DFT results

With LDA, we obtain for Ti2HfVGe2 [P-4m2] a near-Fermi-level density of states (DOS, window half-width ≈ 0.2 eV) of 0.831 states/eV per atom. Calculations on PbMgS₂ [No. 186] with rVV10 (remark: without LO-TO splitting) yield a highest-frequency Γ mode without LO–TO splitting of 383 1/cm. Calculations on LiSi₂P₃ [No. 44] with PBEsol+D3(BJ) yield a cell volume per atom of 18.3 A^3/atom. With PET-OMat-S (machine-learned potential), we obtain for Zn₂Cs₂AsSb [No. 187] (remark: without LO-TO splitting) a highest-frequency Γ mode without LO–TO splitting of 211 1/cm. Calculations on RhLa₂Se [No. 166] with MACE-MPA-0 (machine-learned potential) yield a formation energy per atom of -1.34 eV/atom. Calculations on WO₃ [No. 57] with r²SCAN+SOC yield a theoretical lowest direct bandgap of 1.598 eV. In the lab, WO3 (P21/c) shows a smallest direct gap of 3.5 eV (direct optical gap, photoelectrochemical). With PBEsol, we obtain for Mg2CdO3 [P-3m1] (at 6 GPa) a cell volume per atom of 10.2 A^3/atom. With r2SCAN, we obtain for TlCaO₆Cl [No. 149] a cell volume per atom of 12.7 A^3/atom. Calculations on MoNb₂Ti [No. 225] with LDA+SOC yield a near-Fermi-level density of states (DOS, window half-width ≈ 0.2 eV) of 1.510 states/eV per atom. Calculations on VTaSi₂ [No. 10] with r2SCAN yield a mean bond length between the Ta site and its 12 nearest neighbours of 2.795 angstrom. Calculations on Mo₅TiGe₂ [No. 115] with optB88-vdW yield a theoretical bandgap energy of 0.00 eV. With rVV10, we obtain for Ti₂HfS₆ [No. 162] (-1.5% biaxial strain parallel to (0001), zero out-of-plane strain) a minimum optical phonon frequency ω_min at the Γ point (imaginary modes negative) of 63.94 1/cm. Calculations on CoTeI [No. 59] (P = 1 GPa) with rVV10 yield a cell volume per atom of 26.1 A^3/atom. Calculations on Co₂CeP₂ [No. 139] with PBEsol yield a formation energy per atom of -1.09 eV/atom. Calculations on ZnMg₃O₄ [No. 166] (under uniaxial strain of -0.5% in the [0001] direction) with LDA yield a theoretical lowest direct bandgap of 3.497 eV. Calculations on Hg₂Cd₂SSe₃ [No. 156] with r2SCAN (remark: without LO-TO splitting) yield a highest-frequency Γ mode without LO–TO splitting of 253 1/cm.